DFT results

DFT-PBEsol gives Zn3CdHfO6 (R3m) a density of states within about 0.4 eV of the Fermi level of 0.267 states/eV per atom.